Calculated properties

* gaseous BF2(NH2), name: aminodifluoroborane: binary-encounter-Bethe (BEB) theory on Hartree-Fock orbitals with an ωB97M-V threshold (remark: this method missed its lab check) maximum total EI cross section 5.56 Å²
* gaseous Cu(nacnac)(SMe2), name: (dimethyl sulfide)(N,N'-dimethyl-2,4-pentanediiminato)copper: binary-encounter-Bethe (BEB) theory on Hartree-Fock orbitals with an ωB97M-V threshold (remark: not checked against measurements) maximum total EI cross section 32.5 Å², incident electron energy at maximum ionization cross section 82 eV
* gaseous S(OH)2, name: dihydroxosulfur: binary-encounter-Bethe (BEB) theory on G0W0 levels//ωB97X-D3(BJ) (remark: this method missed its lab check) maximum total EI cross section 7.52 Å²
* gaseous FeH(CO)4, name: tetracarbonylhydridoiron: binary-encounter-Bethe (BEB) theory on G0W0 levels//ωB97X-D3(BJ) (remark: not checked against measurements) maximum total EI cross section 16.1 Å², incident electron energy at maximum ionization cross section 98 eV
* gaseous Ge(OH)(iPr-amd), name: (N,N'-diisopropylacetamidinato)(hydroxo)germanium: binary-encounter-Bethe (BEB) theory on Hartree-Fock orbitals with an ωB97M-V threshold (remark: this method missed its lab check) maximum total EI cross section 28.7 Å²
* gaseous Hf(NMe2)3(SMe), name: tris(dimethylamido)(methanethiolato)hafnium: binary-encounter-Bethe (BEB) theory on Hartree-Fock orbitals with an ωB97M-V threshold (remark: not checked against measurements) maximum total EI cross section 33.8 Å², incident electron energy at maximum ionization cross section 74 eV
* gaseous SiH2(OiPr), name: dihydrido(isopropoxo)silicon: binary-encounter-Bethe (BEB) theory on Hartree-Fock orbitals with an ωB97M-V threshold (remark: this method missed its lab check) maximum total EI cross section 13.0 Å²
* gaseous PbBr3, name: lead tribromide: binary-encounter-Bethe (BEB) theory on Hartree-Fock orbitals with an ωB97M-V threshold (remark: this method missed its lab check; too low, as an outer core shell is left out) maximum total EI cross section 15.4 Å²
* gaseous CrF5, name: chromium pentafluoride: binary-encounter-Bethe (BEB) theory on G0W0 levels//ωB97X-D3(BJ) (remark: not checked against measurements) maximum total EI cross section 9.17 Å², incident electron energy at maximum ionization cross section 121 eV
* gaseous HONO, name: nitrous acid: binary-encounter-Bethe (BEB) theory on G0W0 levels//ωB97X-D3(BJ) (remark: this method missed its lab check) maximum total EI cross section 4.91 Å²
* gaseous In(NH2)(NHtBu)2, name: amidobis(tert-butylamido)indium: binary-encounter-Bethe (BEB) theory on Hartree-Fock orbitals with an ωB97M-V threshold (remark: this method missed its lab check) maximum total EI cross section 31.9 Å²
* gaseous WF5(OSiMe3), name: pentafluoro(trimethylsiloxo)tungsten: binary-encounter-Bethe (BEB) theory on G0W0 levels//ωB97X-D3(BJ) (remark: not checked against measurements) maximum total EI cross section 22.8 Å², incident electron energy at maximum ionization cross section 94 eV